Simulation summary

Within r²SCAN+rVV10, against HSE06's band edges, B at the C position (BC) in C4H [P-3m1] is found to have an acceptor level above the VBM of 0.38 eV, a distance of the deepest charge transition level from the closer band edge of 0.38 eV, an acceptor-related emission peak energy of 4.35 eV and a classical capture barrier height in the configuration coordinate diagram of 32.14 eV.
Within DFT (r2SCAN), Ta3Be2Si (tantalum beryllium silicide) [Cmcm] is found to have a modulus of rigidity of 148 GPa and an elastic modulus (E) of 359 GPa.
Within r²SCAN+rVV10, Mo12TiZr5O47Se [Cm] is found to have a modulus of rigidity of 20 GPa and an elastic modulus (E) of 48 GPa.
KSn30MoSe32 (potassium tin molybdenum selenide) [P1] was studied in r²SCAN+rVV10, where its E_f equals -0.48 eV/atom.
Within r²SCAN+D4, Rh2BiSb (rhodium bismuth antimonide) [P21/m] is found to have a modulus of rigidity of 49 GPa and an elastic modulus (E) of 132 GPa.
Within DFT (r2SCAN), Ta2Hg2O7 pyrochlore is found to have an E_f of -2.16 eV/atom.
A neutral Ni vacancy in Ni9Al6Si10 [Imm2] (Ni-rich) was studied in DFT (r2SCAN), where its energy of formation equals 0.23 eV.
a (100)-oriented rock salt MnN surface was studied in DFT (r2SCAN), where its surface energy γ equals 0.98 J m⁻².
Ba3Nb2O9 [Cm] was studied in derived from HSE06, and from the study of self-trapping (r²SCAN, with the carrier's self-interaction removed), with any spin-orbit correction, where its computed bandgap with any SOC correction, minus the depth of the hole polaron level equals 2.79 eV.
In6Sc9NaK2Se18 [Cmcm] was studied in DFT (r2SCAN), where its atomic volume equals 25.4 A^3/atom.
Sr3BSbN2 [Pm-3m] was studied in hybrid DFT (HSE06), where its computed VBM–CBM gap equals 1.61 eV.
Within hybrid DFT (HSE06), ZnSi2O5 [P2/c] is found to have a computed VBM–CBM gap of 6.20 eV.
Within DFT (PBEsol), GaBiCs2GeSe3 [P-1] is found to have a density of 5.06 g/cm^3 and an E_hull (compound itself excluded from the hull) of 134 meV/atom.
Within DFT (r2SCAN), a (105)-oriented CdCu2Ge4S10 surface [I-42d] (remark: may be polar) is found to have a surface energy γ of 0.53 J m⁻².
Within DFT (r2SCAN), the Co-Be compound CoBe12 [I4/mmm] is found to have an atomic volume of 8.0 A^3/atom.
Rb2BeH4 (rubidium beryllium hydride) [Pnma] was studied in r²SCANh, where its E_f equals -0.37 eV/atom.